Calculated properties

Q: What does PBEsol against the same mixture give for monoclinic V2Au6AlC in P2/m (compare: mixture)?
A: The PBEsol energy relative to the mixture of competing phases is 3 meV/atom.

Task: estimate the PBEsol against the same mixture result for monoclinic Nd3CuAl5 in P2/m (compare: mixture).
Answer: PBEsol energy relative to the mixture of competing phases 40 meV/atom